First-principles data

Compound  System  Method  Mean bond length from Sb to the ligand's phosphoryl O [Å]  Mean bond length from Sb to hydroxide [Å]  Mean bond length from Sb to water [Å]  Number of hydrogen bonds donated to the outer waters  Number of hydrogen bonds accepted from the outer waters
[Sb(H$_{2}$PO$_{4}$)$_{2}$(OH)(H$_{2}$O)](aq)  seesaw, singlet, ligand bound by 2 phosphoryl O, protonated at phosphoryl O ×4; ligand, in any protonation state: phosphate  B3LYP-D4/C-PCM with 12 explicit outer waters  2.093  2.020  2.409  5  6